Calculated properties

hydroxylated monoclinic HfO2(001), with 7.6 bridging OH per nm², then modified (added HF: 0.9 per nm²), recoil ejection of HfF from the surface, kick along the outward normal to the group HfF as a whole, which has 6 Hf-O bonds to the surface and whose Hf lies 1.90 Å below the highest atom, 1.06 nm² cell at 0 K, one trajectory after a recoil of 18.02 eV by r2SCAN molecular dynamics (remark: may be off, as the trajectory didn't conserve energy well) => angle of its flight from the normal (as the HfFO(OH)2 comes clear) 19 degrees, kinetic energy of its lateral motion (as the HfFO(OH)2 comes clear) 0.37 eV, kinetic energy of its rotation and vibration (as the HfFO(OH)2 comes clear) 0.80 eV, kinetic energy of the slab (as the HfFO(OH)2 comes clear) 2.54 eV, largest displacement in the slab (as the HfFO(OH)2 comes clear) 2.49 Å